First-principles data

LDA predicts that trigonal NbTa2HfN4 (11-20) [No. 156] (d_slab = 4.5 Å) has a density of electronic states g(E) within roughly 0.2 eV on either side of the Fermi level of 0.655 states/eV per atom.
mBEEF predicts that K2Sb2STe3 [P1] (remark: doubtful: it includes the strain energy of another functional's geometry) has a formation enthalpy of -0.66 eV/atom.
HISS+SOC gives the (101) surface of Sr2La4Sn3O2 [I4/mmm] (9.7 Å film) a theoretical direct gap Eg,dir of 0.344 eV.
PET-MAD-S 1.6 (machine-learned potential) predicts that tetragonal YLa4Ca [No. 123] has an average volume per atom of 36.8 Å^3/atom.
PET-OMat-S (machine-learned potential) gives Re substituting for Ti (site 2 of 2) in D024 TiPd3 [P63/mmc] (1 in 12) a substitutional energy of 3.77 eV.
PET-OMat-S (machine-learned potential) predicts that tetragonal Ir4Ti4Zr5 (1 0 1) [No. 87] (d_slab = 7.9 Å) has a surface energy γ of 1.61 J/m^2.
HISS+SOC predicts that a free-standing 2D crystal of triclinic Bi2AuF12 [No. 2] (layer count 1) has a theoretical band gap of 0.00 eV.
LDA predicts that the point defect Pb_In (site 2 of 3) in monoclinic AlIn2P3 [No. 5] (1 of 16 replaced) has a theoretical widest DOS gap near the Fermi level EF of 0.894 eV and a theoretical E_LUMO − E_HOMO of 0.000 eV.
PBEsol predicts that monoclinic BaPt2GeBi (0 1 0) [No. 11] (d_slab = 9.3 Å) has a surface energy γ of 0.73 J/m^2.
TM gives the point defect Hf_Pd in cubic PdSe2 (1 of 8 replaced) (remark: doubtful: it includes the strain energy of another functional's geometry) a substitutional energy of -1.55 eV.
r2SCANh predicts that the point defect Ta_Fe (site 2 of 2) in orthorhombic FeSi2 (1 of 16 replaced) (remark: doubtful) has a theoretical widest DOS gap near the Fermi level EF of 1.063 eV. In the lab, undoped FeSi2 (β, Cmce) shows a band gap of 0.87 eV (pseudo-direct, approximate).
mBEEF gives NiAu2Zn [P4/mmm] (remark: doubtful) a density of electronic states g(E) within roughly 0.4 eV on either side of the Fermi level of 0.446 states/eV per atom.